r2SCAN meta-GGA predicts that Mn2Fe4Ge2C (space group Fmmm) has a magnetic moment of 0.0 μB/atom. r2SCAN meta-GGA predicts that Fe2Ga3La3 (space group #12) has a magnetic moment of 0.4 μB/atom.